DFT results

With PET-MAD-S 1.6 (machine-learned potential), we obtain for CdZn3S2Te2 (Amm2) (Imm2 configuration) a total energy with respect to the Cmm2-ordered phase of 2.816 meV/atom.

Calculations on Li3TaSe2Te2 (Cm) with HSE (remark: doubtful: it includes the strain energy of another functional's geometry) yield a total energy with respect to the Cmm2-ordered phase of -0.007 meV/atom.

Calculations on ZrGe2SiO8 (Cmmm) with DFT-LDA yield a total energy with respect to the Cmm2-ordered phase of -16.55 meV/atom.

With BLYP, we obtain for Nb4CN3 (Cm) (remark: doubtful: it includes the strain energy of another functional's geometry) a total energy with respect to the Cmm2-ordered phase of -1.163 meV/atom.

With GGA-PBE, we obtain for Cu3TaAs2I2 (Cc) (remark: doubtful: it includes the strain energy of another functional's geometry) a total energy with respect to the Cmm2-ordered phase of 3.000 meV/atom.